Zn3InSi (No. 6) | r2SCAN meta-GGA | volume 18.1 Å3/atom
BaSnMoO6 (No. 2) | r2SCAN meta-GGA | volume 15.0 Å3/atom
Dy2MgS4 (Pbam) | HSE06 hybrid DFT (remark: 4f levels left out) | theoretical bandgap energy 1.95 eV [experiment: Dy2MgS4 (monoclinic): band gap = 2.38 eV (single crystal)]
FeCo2 (No. 71) | revTPSS | formation energy per atom 0.03 eV per atom
Cs2LaF5 (No. 62) | r2SCAN meta-GGA | net spin moment 0.00 μB per atom
BeWN2 (No. 160), (11-20)-oriented surface | r2SCAN meta-GGA | surface formation energy 3.14 J/m2
MnV2O4 (I41/a) | r²SCAN+U | bulk modulus B 175 GPa
Li3FeN2 (No. 64) | r2SCAN meta-GGA | largest local moment 3.15 μB | magnetization 0.00 T | min(E_non-FM) − EFM -679 meV per magnetic atom
TaMn2Fe6 (No. 36) | r2SCAN meta-GGA | formation energy per atom 0.00 eV per atom
Ta4CuC (Pm) | r2SCAN meta-GGA | formation energy per atom -0.30 eV per atom
FeMoO4F (No. 15) | HSE06 hybrid DFT | theoretical bandgap energy 3.84 eV
AlCO4 (No. 147) | r²SCAN+rVV10 (remark: the magnetic order is undecided) | net spin moment 0.08 μB per atom
AlHfBO5 (C2/m) | r2SCAN meta-GGA | volumetric mass density 6.37 g/cm³ | cohesive energy (E_coh) 7.01 eV per atom
CsCoO2 (No. 122) | HSE06 hybrid DFT | formation energy per atom -1.38 eV per atom
HfFe4Si2 (Pnnm), (211) surface | r2SCAN meta-GGA | workfunction 4.37 eV
CsFe2P4 (No. 139) | DFT (PBEsol) | net spin moment 0.00 μB per atom
PNTe (No. 2) | r²SCAN+rVV10 | volume 21.6 Å3/atom
Ti6MnGe (F4132) | r2SCAN meta-GGA | volumetric mass density 5.35 g/cm³ | energy above the convex hull of competing phases 34 meV/atom | cohesive energy (E_coh) 4.65 eV per atom | total DOS at the Fermi energy 0.88 per eV per atom
Lu4Zr2MnCo9Si2 (No. 164), double counting: fixed, bands: pbesol, kelvin: 600 | PBEsol+DMFT at 600 K with a fixed double counting, paramagnetic | DMFT spectral gap in the paramagnetic state 0.0 eV | DMFT mass enhancement 1/Z 1.61 | γ_DMFT per f.u. 70.0 mJ/(mol K²) | long-time local moment from DMFT 1.48 μB | DMFT local moment μ_loc (instantaneous) 2.49 μB
SrZnAl2S5 (I4/mcm) | r2SCAN meta-GGA | volumetric mass density 3.36 g/cm³ | energy above the convex hull of competing phases 322 meV/atom | cohesive energy (E_coh) 4.02 eV per atom
SrTiNb2N5 (No. 38) | r2SCAN meta-GGA | volumetric mass density 5.51 g/cm³ | cohesive energy (E_coh) 6.10 eV per atom | total DOS at the Fermi energy 0.289 per eV per atom
ZrPt (Cmcm) | r2SCAN meta-GGA | net spin moment 0.00 μB per atom
CaB2TeO6 (P21/c) | r2SCAN meta-GGA | volumetric mass density 3.86 g/cm³ | energy above the convex hull of competing phases 39 meV/atom | cohesive energy (E_coh) 5.72 eV per atom
NbW2CoB3 (Cmcm) | r2SCAN meta-GGA | formation energy per atom -0.53 eV per atom